* Hf4Co7Si6 [Im-3m], substitutional Au impurity at the Co site (Au_Co) (6-fold site), 1 in 14: revTPSS density of electronic states g(E) within roughly 0.4 eV on either side of the Fermi level 0.576 states/eV per atom
* TiFeCo4 [F-43m]: DFT (r2SCAN) (remark: doubtful) density of electronic states g(E) within roughly 0.4 eV on either side of the Fermi level 0.979 states/eV per atom, spin polarization ratio near the Fermi energy -55.36 %, largest single-site spin moment (m_max) 3.102 μB
* SrMg8Zn4 [C2/m]: HISS (remark: doubtful) density of electronic states g(E) within roughly 0.4 eV on either side of the Fermi level 0.318 states/eV per atom
* TaMo2S6, neutral Mo vacancy (V_Mo) (site 1 of 2) in a sheet, 27-atom cell: DFT (r2SCAN) density of electronic states g(E) within roughly 0.4 eV on either side of the Fermi level 0.453 states/eV per atom
* NbMo15 [Pm-3m]: BEEF-vdW density of electronic states g(E) within roughly 0.4 eV on either side of the Fermi level 0.629 states/eV per atom
* Sr2MgAg3Bi4 [C222], substitutional Hf impurity at the Sr site (Hf_Sr), 1 in 6: BLYP density of electronic states g(E) within roughly 0.4 eV on either side of the Fermi level 0.225 states/eV per atom
* Ba4Ir2O9 [P-3m1], substitutional Br impurity at the O site (Br_O) (5-fold site), 1 in 18: DFT (LDA) density of electronic states g(E) within roughly 0.4 eV on either side of the Fermi level 0.553 states/eV per atom, spin polarization ratio near the Fermi energy -12.15 %, total spin moment ms of the cell 5.586 μB, largest single-site spin moment (m_max) 0.866 μB
* AlB2 [P6/mmm], substitutional Au impurity at the Al site (Au_Al), 4.17% Au: SOGGA density of electronic states g(E) within roughly 0.4 eV on either side of the Fermi level 0.135 states/eV per atom